formula; symmetry; system; functional; average DOS within approximately ±0.2 eV of the Fermi level [states/eV per atom]
SrMg(110) slab; Pm-3m, No. 221; thickness t = 14.8 Å; PBE; 0.971